scalar-relativistic r2SCAN gives the Te–La pair (neutral atoms, isolated) (lowest state identified, negative values mean the lanthanum end is negative) a dipole moment μ at an interatomic distance of 0.8 Å of -0.42 D, a dipole moment μ at an interatomic distance of 0.9 Å of 1.42 D, a dipole moment μ at an interatomic distance of 1 Å of 1.88 D, a dipole moment μ at an interatomic distance of 1.1 Å of 2.67 D, a dipole moment μ at an interatomic distance of 1.2 Å of 3.82 D and a dipole moment μ at an interatomic distance of 1.3 Å of 2.03 D.
B3LYP-D4/C-PCM gives the second intermediate in the aqueous cleavage of the Si-C bond of SiF3-CH2SiH3 (a cluster model of SiC or SiCO) by water (3 further explicit waters, in pure water, associative path; at this point: adduct) a length of the Si–C bond to the leaving group of 1.866 Å, a Si-O bond length (entering group) of 1.701 Å and a bond angle between the newly attached and departing groups of 123 deg.
HSE06 on r2SCAN geometries gives an O atom (of a hydroxyl; neighbours Ga at 2.02 Å (which has 5 O), Ga at 2.02 Å (5 O), Zn at 2.29 Å (5 O); H at 0.971 Å; 0.97 Å from the defect) at interstitial H (charge -1; as a hydroxyl; nearest metals Ga at 2.5 Å, Ga at 2.6 Å, Zn at 2.7 Å, Zn at 2.7 Å and Zn at 3.0 Å) in amorphous indium gallium zinc oxide with an atomic ratio of In:Ga:Zn = 2:1:2 (remark: such values missed their lab check; a learned potential made the glass; it may ionize in a larger cell; metals trap two of the electrons, and in HSE06 such forms are almost never as stable as charge +1; includes a lasting rearrangement of the glass) an oxygen-17 quadrupolar coupling C_Q of -6.56 MHz and an electric field gradient asymmetry parameter of 0.78.
ωB97M-V//ωB97X-D3(BJ) predicts that the gas-phase ion-pair dissociation e⁻ + GeHFCl₂ → GeHCl₂⁺ + F⁻ + e⁻ (remark: not checked against measurements) has a thermodynamic threshold (T = 0 K) of 10.07 eV.